Computed values

1. moissanite-6H (SiC), biaxially strained by +2% in the (11-20) plane: r²SCAN strain normal to the (11-20) plane -0.532 %